Calculated properties

| compound | system | functional | remark | Co-C distance in the transition state (breaking bond) [Å] | magnitude of the transition state's imaginary frequency (rigid slab) [cm-1] | net Bader charge on the adsorbate in the transition state [e] | zero-point correction to the forward barrier [eV] |
|---|---|---|---|---|---|---|---|
| the reaction Co(CO)3(NO)* → Co(CO)2(NO)* + CO* on Si-terminated CoSi2(111) precovered with 8.1 Cl per nm² | 1.12 nm² cell | rev-vdW-DF2 | the surface itself rearranges | 3.03 | 78 | 0.14 | -0.09 |